## Mg2Pd3Sb (P-3m1, no. 164), +2.4% biaxial strain in the (0001) plane
r²SCAN+SOC results
D(E) averaged from about 0.2 eV below to about 0.2 eV above E_F: 0.337 states/eV per atom
average in-plane stress (tensile positive): 4.656 GPa